Computed values

SrAl2Te4 (I4/m)
functional: r²SCAN with spin–orbit coupling
r2SCAN band gap with spin-orbit coupling: 1.82 eV

Pd5Au2Bi (I4/mmm)
functional: r2SCAN meta-GGA
ħω_p: 4.18 eV
Fermi velocity v_F (rms): 4.66 ×10⁵ m/s
ρ·λ: 14.4 ×10⁻¹⁶ Ω m²
lowest plasma frequency ω_p: 3.99 eV
ω_p,max: 4.53 eV
ρλ along the most favorable axis: 13.0 ×10⁻¹⁶ Ω m²